First-principles data

When RbNiSbF6 in P3 is calculated with HSE, the formation energy is -2.50 eV per atom.

When ScPt2Zn in P4/mmm is calculated with PBEsol+SOC, the formation energy is -0.91 eV per atom.

We ran BEEF-vdW on ZrAuCuIn in F-43m and found that its formation energy is -0.28 eV per atom.

We ran OFR2 on YSi2 in I4/mmm and found that its formation energy is -0.27 eV per atom.

We ran r2SCAN+rVV10 on LaNiRuSn2 in I-4m2 and found that its formation energy is -0.43 eV per atom.

When ordered Sc0.8In0.2N in Immm is calculated with GGA-PBEsol, the formation energy is -1.59 eV per atom.

When TaMo2Si6 in C222 is calculated with OFR2 (remark: doubtful: it includes the strain energy of another functional's geometry), the formation energy is -0.41 eV per atom.

We ran rMS-RPBEl on CoRh2Au in I-4m2 (remark: doubtful: it includes the strain energy of another functional's geometry) and found that its formation energy is 0.17 eV per atom.

When ZrTi2Si6 in C222 is calculated with r2SCAN+rVV10, the formation energy is -0.51 eV per atom.

When Cd3S2Te in P63mc is calculated with LAK (remark: doubtful: it includes the strain energy of another functional's geometry), the formation energy is -0.78 eV per atom.

When TaTi3CN in Cm is calculated with rev-vdW-DF2 (remark: doubtful: it includes the strain energy of another functional's geometry), the formation energy is -1.01 eV per atom.

When Pb2HfSnO6 in R3 is calculated with LAK (remark: doubtful: it includes the strain energy of another functional's geometry), the formation energy is -2.30 eV per atom.

We ran LAK on Pb2AuI7 in P-1 (remark: doubtful: it includes the strain energy of another functional's geometry) and found that its formation energy is -0.71 eV per atom.

When CeNiO3 in R-3c is calculated with r²SCAN (remark: doubtful), the formation energy is -2.57 eV per atom.

When WSi5C6 in C222 is calculated with PET-OMat-S (machine-learned potential), the formation energy is 0.05 eV per atom.

We ran HSE on Sr2RuAgSi2 in P-4m2 (remark: doubtful: it includes the strain energy of another functional's geometry) and found that its formation energy is -0.30 eV per atom.